SrCu3Sn4O12 (space group Im-3) was studied in HSE06 (remark: the magnetic order is undecided), where its maximum on-site magnetic moment equals 0.75 μB, its volume magnetization μ0M equals 0.15 T and its E(lowest non-FM order) − E(FM) equals 0.0 meV per magnetic atom.
Ag3AsSe3 (space group R3c) was studied in r2SCAN+rVV10, where its density ρ equals 6.57 g/cm³, its decomposition energy ΔEd (compound minus competing phases) equals 21 meV per atom and its E_coh per atom equals 3.07 eV/atom.
tetragonal Ni13Zn3 (space group I4/mmm) was studied in r2SCAN, where its net spin moment equals 0.44 μB per atom.
rhombohedral Sr7ZnAl12O24Se2 (space group R3m) was studied in HSE06, where its calculated VBM–CBM gap equals 3.91 eV.
Within r2SCAN+rVV10, cubic In32P31N (space group P-43m) is found to have a formation energy from the elements of -0.33 eV/atom.
Within r2SCAN, the (321) surface of Sr2Au3Zn5 (space group Ibam) is found to have a WF of 3.53 eV.
Within HSE06, rhombohedral Mg2InTaO6 (space group R3) is found to have a calculated lowest direct bandgap of 5.64 eV.
Within r2SCAN, a neutral O vacancy in NaTiSi2O6 (space group C2/c) is found to have a change in total cell magnetization due to one vacancy of 0.00 μB.
Ba3Sb2O6 (space group P-1) was studied in r2SCAN, where its shear modulus equals 20 GPa and its Young's modulus equals 53 GPa.
cubic BaRuGa3 (space group Pm-3m) was studied in r2SCAN, where its density ρ equals 6.58 g/cm³, its decomposition energy ΔEd (compound minus competing phases) equals -51 meV per atom, its E_coh per atom equals 3.90 eV/atom and its electronic DOS g(EF) equals 0.56 per eV per atom.
Within r2SCAN+rVV10, stannite copper cadmium tin sulfide (space group I-42m) is found to have a calculated lowest direct bandgap of 0.28 eV. Experimentally, it has a band gap of 1.24 eV (stannite, 300 K, direct, average or recommended value).
a hexagonal Ta2Ni3Ge(10-12) slab (space group P6_3/mmc) was studied in r2SCAN, where its specific surface energy equals 2.61 J/m².